With HISS, we obtain for a neutral Pd vacancy in Ca2Pd3Si [R-3m] (24-atom cell) a density of states N(E) averaged over approximately E_F ± 0.4 eV of 0.212 states/eV per atom.
With r2SCAN, we obtain for Zr2Nb2CN [P4mm, no. 99] a density of states N(E) averaged over approximately E_F ± 0.4 eV of 0.657 states/eV per atom.
Calculations on ordered HfSe1.5Te0.5 [C2/m, no. 12] with optB88-vdW yield a density of states N(E) averaged over approximately E_F ± 0.4 eV of 0.149 states/eV per atom.
Calculations on Se substituting for S (site 6 of 8) in Hf2ZrTaS8 [Cm] (1 in 16) with optB88-vdW yield a density of states N(E) averaged over approximately E_F ± 0.4 eV of 0.288 states/eV per atom.
Calculations on Al on the Si site (site 2 of 4) in TaW4Ge2Si8 [I4/mmm, no. 139] (dopant: Al, 6.25%) with PBEsol yield a density of states N(E) averaged over approximately E_F ± 0.4 eV of 0.214 states/eV per atom.
Calculations on Mg on the Si site in titanium silicide (TiSi2) [P3_212, no. 153] (site fraction 1/18) with r2SCAN yield a density of states N(E) averaged over approximately E_F ± 0.4 eV of 0.458 states/eV per atom.
With PBEsol, we obtain for intermetallic HfCrPt6 [P4/mmm, no. 123] a density of states N(E) averaged over approximately E_F ± 0.4 eV of 0.860 states/eV per atom, an electron spin polarization in an energy window around E_F of 54.11 % and a largest local spin magnetic moment μ_spin of 2.976 Bohr magnetons.
With HISS, we obtain for intermetallic Ni3AuBi8 [R-3, no. 148] a density of states N(E) averaged over approximately E_F ± 0.4 eV of 0.361 states/eV per atom.
Calculations on magnesium lanthanum silver silicide (MgLaAgSi2) [I-4m2, no. 119] with HSE06 yield a density of states N(E) averaged over approximately E_F ± 0.4 eV of 0.323 states/eV per atom.
Calculations on Ta on the Re site (site 1 of 2) in rhenium molybdenum oxide (Re3MoO12) [Pmmm, no. 47] (site fraction 1/6) with r2SCAN yield a density of states N(E) averaged over approximately E_F ± 0.4 eV of 0.164 states/eV per atom.
With HISS, we obtain for Cu on the Al site in intermetallic WAl12 [Im-3, no. 204] (site fraction 1/48) a density of states N(E) averaged over approximately E_F ± 0.4 eV of 0.288 states/eV per atom.
Calculations on In on the Ga site in manganese gallium germanide (MnGaGe) [P4/nmm, no. 129] (site fraction 1/8) with PBEsol yield a density of states N(E) averaged over approximately E_F ± 0.4 eV of 0.587 states/eV per atom, an electron spin polarization in an energy window around E_F of -38.20 %, a total spin moment m_s of the cell of 13.55 Bohr magnetons and a largest local spin magnetic moment μ_spin of 1.894 Bohr magnetons.